{"compound": "Si4GeSn3", "space_group": "Pmm2", "system": "Co_Si (site 3 of 3), 1 in 16", "method": "hybrid DFT (HSE06)", "remark": "doubtful: it includes the strain energy of another functional's geometry", "energy of substitution [eV]": 1.36}
{"compound": "La4Ni3Sb8", "space_group": "Fmm2", "system": "Pb_Sb (site 3 of 3), 1 in 16", "method": "optB88-vdW", "remark": "doubtful: it includes the strain energy of another functional's geometry", "energy of substitution [eV]": 0.99}